Within PET-OMat-S (machine-learned potential), orthorhombic CoNiSi$_2$ (space group Pmc2$_1$, no. 26) is found to have an E$_f$ of -0.51 eV per atom.